Computed values

[rMS-RPBEl] rhombohedral NaCrSe2 (space group R3m), (11-20) surface plane, 3.7 Å thick film: magnetic moment = 0.75 μB per atom
[HSE06] tetragonal BaCuCrAs2 (space group I-4m2), (100) surface plane, 8.1 Å thick film: magnetic moment = 0.60 μB per atom
[HSE06] rhombohedral LaRuCo2 (space group R3m), (11-20) surface plane, 4.1 Å thick film: magnetic moment = 1.10 μB per atom
[r2SCAN] orthorhombic Sc2MnRh3 (space group Cmmm), (010) surface plane, 13.1 Å thick film: magnetic moment = 0.78 μB per atom
[rMS-RPBEl] TiAg2Al, (110)-oriented film, thickness ≈ 8 Å: magnetic moment = 0.37 μB per atom
[mBEEF] orthorhombic Co3Ni (space group Pmmn): magnetic moment = 1.48 μB per atom
[HSEsol] monoclinic MnPt2Cu6 (space group C2/m), (001) surface plane, 11.1 Å thick film (remark: not the ground state): magnetic moment = 0.51 μB per atom
[PBEsol] triclinic RhCo2NiAg2 (space group P1): magnetic moment = 0.79 μB per atom
[r2SCAN] Cs2Rh2NiS4, (110)-oriented film, ~8 Å thick, indexed on the ordered crystal's axes, outermost S replaced by O: magnetic moment = 0.15 μB per atom
[HSEsol] tetragonal FeCoPt (space group I4mm), (110) surface plane, 5.7 Å thick film (remark: doubtful: the cells may be in different spin or electronic states, so their differences needn't come from the stated change): magnetic moment = 1.90 μB per atom
[PBEsol] VPdTe4 (space group Cm): magnetic moment = 0.00 μB per atom
[HSE06] tetragonal CoPtNi2 (space group I4/mmm), (100) surface plane, 7.2 Å thick film: magnetic moment = 1.11 μB per atom
[PBEsol] tetragonal MnFe4 (space group I4/mmm), (001) surface plane, 21.0 Å thick film: magnetic moment = 2.01 μB per atom
[r2SCAN] tetragonal Fe2Al (space group I4/mmm), (100) surface plane, 7.2 Å thick film: magnetic moment = 1.73 μB per atom
[PBEsol] tetragonal WVO4 (space group P-42_1m), (001) surface plane, 11.1 Å thick film (remark: doubtful: the cell isn't fully relaxed): magnetic moment = 0.21 μB per atom
[PBEsol] cubic NpO2 (space group Fm-3m), (110) surface plane, 7.5 Å thick film: magnetic moment = 1.00 μB per atom
[LDA] CoFe (space group Cmme), (010) surface, 4.0 Å film: magnetic moment = 2.20 μB per atom
[optB88-vdW] orthorhombic Fe3Ir (space group Pmmn): magnetic moment = 0.00 μB per atom
[HSE06] MnGa2O4 (space group C2/m), (110) surface, 8.6 Å film (remark: not the ground state): magnetic moment = 0.71 μB per atom
[MS-B86bl] rhombohedral FeCu2Al4 (space group R-3m), (0001) surface plane, 13.2 Å thick film: magnetic moment = 0.12 μB per atom
[PBEsol] HfZrAg2, (110)-oriented film, about 7 Å thick, with titanium in place of the outermost zirconium: magnetic moment = 0.26 μB per atom
[HISS] Ba2CaRuO6 (space group Fm-3m), (110) surface, 5.9 Å film (remark: not the ground state): magnetic moment = 0.20 μB per atom
[r2SCAN] hexagonal UHg2 (space group P6/mmm), (11-20) surface plane, 7.6 Å thick film: magnetic moment = 1.16 μB per atom
[HSE06] tetragonal MgMnPd6 (space group I4mm), (100) surface plane, 3.9 Å thick film: magnetic moment = 0.59 μB per atom
[EV93] monoclinic Rh4Co (space group C2/m): magnetic moment = 0.48 μB per atom
[PBEsol] rhombohedral Fe4Ni3 (space group R3m), (11-20) surface plane, 3.7 Å thick film: magnetic moment = 1.89 μB per atom
[HISS] tetragonal CdCoOS (space group P4/nmm), (100) surface plane, 11.2 Å thick film (remark: doubtful: the run may have ended in a false, metastable or unconverged electronic or spin state): magnetic moment = 0.57 μB per atom
[r2SCAN] KRhF6, (11-20) film, about 8 Å thick: magnetic moment = 0.25 μB per atom
[HSEsol] hexagonal RbNiBr3 (space group P6_3/mmc) (remark: not the ground state): magnetic moment = 0.40 μB per atom
[MS-B86bl] tetragonal VZn8 (space group I4/mmm): magnetic moment = 0.19 μB per atom
[PBEsol] double perovskite Ba2HoTaO6: magnetic moment = 0.40 μB per atom
[PBEsol] SrCuO2, (100)-oriented film, about 9 Å thick, with nickel in place of the outermost copper: magnetic moment = 0.06 μB per atom